Computed values

1. Si hopping along Si⁰-Si²⁺-O at a Si(001)/SiO2 interface, model A (entry 38: Si-Si 2.34 Å, Si-O-Si 143°): HSE06 (CP2K, on relaxed structures, arrangements: 3) formation energy relative to the atom in crystalline Si 4.26 eV
2. O hopping along Si²⁺-Si³⁺-O at a Si(001)/SiO2 interface, model B (entry 16: Si-Si 2.32 Å, Si-O-Si 138°): HSE06 (CP2K, on a learned potential's structure) formation energy relative to the atom in crystalline Si -1.91 eV
3. phosphorus diffusing across site 5 along the 132° Si³⁺-O-Si⁴⁺ bridge at the SiO₂/Si(110) interface (model C): r2SCAN (VASP, relaxed, repeats: 2x1x1) formation energy relative to the atom in crystalline Si 2.45 eV
4. Ge jump along the O-Si⁴⁺-O unit around site 8 (Si-O-Si bond angles of 127° and 136°) in model D of the Si(110)-SiO₂ interface at a strain of +4.0%: HSE06 (VASP, on a learned potential's structure, spin orbit: False) formation energy relative to the atom in crystalline Si 4.51 eV
5. B hopping along Si³⁺-O-Si⁴⁺ at a Si(001)/SiO2 interface, model B (across 5: Si-O-Si 137°): DFT-HSE06 formation energy relative to the atom in crystalline Si 2.95 eV
6. sulfur diffusion via the Si⁰–Si²⁺–O pathway at the SiO₂/Si(110) interface (model C, entry 10, d(Si–Si) = 2.40 Å, ∠Si–O–Si = 135°): DFT-HSE06 formation energy relative to the atom in crystalline Si -1.26 eV, energy change in the hop 1.70 eV, migration barrier 2.78 eV